Simulation summary

| Compound | System | Functional | Remark | ¹⁷O quadrupolar coupling constant C_Q [MHz] |
|---|---|---|---|---|
| amorphous InGaZnO4 of low density (5.53 g/cm³) | O atom (bonded to 2 In, 1 Ga and 1 Zn; to 1 In, 1 Ga and 1 Zn without the defect; 2.89 Å from the defect) at interstitial H (charge -1; as H on metal; nearest metals Zn at 1.6 Å, Zn at 1.7 Å, Zn at 2.5 Å, Zn at 2.9 Å and Zn at 3.1 Å) | LAK on r²SCAN geometries | such values missed their lab check; a learned potential made the glass; usually not the lowest form at this charge; includes a lasting rearrangement of the glass | 2.47 |